Simulation summary

Ni5Pt3 (C2/m), substitutional gallium on the platinum site (site 2 of 2), site fraction 1/9 by HSE03 (remark: doubtful: the cells may be in different spin or electronic states, so their differences needn't come from the stated change) -> density of states within about 0.4 eV of the Fermi level 0.339 states/eV per atom, spin polarisation near the Fermi level -22.29 %, net spin moment of the cell 15.47 μB, largest spin moment on one atom 1.160 μB
AcOH (F-43m) by hybrid DFT (HSE06) -> calculated smallest direct gap 5.082 eV
TiTe (Pnma), (110) surface, 9.7 Å thick film by DFT (LDA) -> work function 4.38 eV
Pd3CaSr2Sb4 (P-4m2), neutral antimony-site vacancy (site 3 of 3), 30-atom simulation cell by hybrid DFT (HSE06) -> density of states within about 0.4 eV of the Fermi level 0.349 states/eV per atom